When gallium-site platinum in AsGa (charge state +1, free-carrier scattering neglected) is calculated with PBEsol (partly with r2SCAN force constants) + T-matrix and Boltzmann transport (remark: the same calculation in r2SCAN missed its lab check on dopants that give free carriers; the defect's scattering is probably a little low; rough, as its electronic state depends on the k-points; the force constants are rough; sensitive to a small gap between the defect's levels), the lattice thermal conductivity at 300 K for a defect concentration of 1 × 10¹⁷ cm⁻³ is 35.7 W/m-K, the lattice thermal conductivity at 300 K for a defect concentration of 1 × 10¹⁸ cm⁻³ is 33.8 W/m-K, the κ<sub>lat</sub>(300 K) at a defect concentration of 1×10¹⁹ cm⁻³ is 26.0 W/m-K, the lattice thermal conductivity at 300 K for a defect concentration of 1 × 10²⁰ cm⁻³ is 13.0 W/m-K and the phononic thermal conductivity at 300 K with 1 × 10²¹ defects per cubic centimetre is 4.16 W/m-K.